Compound  Space group  Theory  Result
SrZnCdF₆  P312, No. 149  DFT-PBEsol  static dielectric constant 8.1
MoCu₃Zn₂  P4/mmm, No. 123  PET-OMat-S (machine-learned potential)  VRH shear modulus G 44.27 GPa; Young's modulus (Voigt–Reuss–Hill average) 119.7 GPa; C11 207.3 GPa; C12 85.12 GPa; C13 123.0 GPa; C33 145.9 GPa